The Co_Zr defect in monoclinic ZrO2 (charge +2, spin 5/2, about C1 symmetry, nucleus: Zr with 7 O at 2.02 to 2.28 Å, 3.93 Å from the atom with the most spin) was studied in r²SCAN on HSE06 geometries (remark: a lower, rearranged state exists; the ground state is unsure), where its integrated spin magnetization in the atom's Voronoi volume equals -0.023 electrons. An O atom (bonded to 3 Ga; 3.61 Å from the defect) at interstitial H (charge +1; as a hydroxyl; nearest metals Ga at 2.5 Å, Ga at 2.5 Å, Ga at 2.7 Å, Ga at 2.9 Å and Ga at 3.1 Å) in a-Ga2O3 was studied in r2SCAN (remark: not checked against measurements; a learned potential made the glass; without the cell's charged background, about 0.2 eV higher per unit of positive charge; with the core hole its sign may differ), where its initial-state contribution to the O 1s binding energy shift from the average over O atoms in the defect-free film equals 0.38 eV and its initial-state O 1s core-level binding energy shift relative to the same atom in the defect-free structure equals 0.01 eV. Within r²SCAN+rVV10//rev-vdW-DF2, the reaction AlCl3F* → AlCl3* + F* on Al-terminated Al3Ta(110) precovered with 8.6 F per nm² (1.4 nm² cell) (remark: the same calculation in rev-vdW-DF2 missed its lab check on clean surfaces' barriers; the surface itself rearranges; only an estimate, as no saddle converged; it binds differently on the clean surface) is found to have a change in apparent activation energy relative to the clean surface, both measured from the gas phase of 2.07 eV. Within r²SCAN with a full core hole, an O atom (of a hydroxyl; neighbours Ga at 1.87 Å (which has 4 O), In at 2.17 Å (6 O); H at 0.983 Å; 0.98 Å from the defect) at interstitial H (charge +1; as a hydroxyl; nearest metals Ga at 2.3 Å, In at 2.6 Å, In at 2.8 Å, Ga at 3.1 Å and In at 3.2 Å) in amorphous indium gallium zinc oxide with an atomic ratio of In:Ga:Zn = 2:1:1 (1 eV broadening, energies calibrated against the measured ZnO peak) (remark: such values missed their lab check; a learned potential made the glass; includes a lasting rearrangement of the glass) is found to have an O K-edge absorption onset at a cross section of 0.25 Mb of 533.95 eV, a center of gravity of the O K-edge absorption from 528 to 548 eV of 539.41 eV and a photon energy hν of the single maximum in the O K-edge photoabsorption cross-section of 537.1 eV.